Computed values

Th2Rh6H(111) slab in Fm-3m by RPA, on RPBE's structures -> RPA adsorption energy of CO -1.85 eV
Ho2CoC(001) slab in Immm by RPA, on RPBE's structures -> RPA adsorption energy of CO -2.42 eV